Simulation summary

TaNbSe2S2 (Cm) (1 + 1 superlattice) was studied in rev-vdW-DF2 (remark: doubtful: it includes the strain energy of another functional's geometry), where its ΔE_f equals -1.04 eV atom⁻¹. BaCaZn₂Bi₂H₂ (Pm) (2 + 2 superlattice) was studied in DFT-r2SCAN, where its effective mass of electrons equals 0.07 m_e.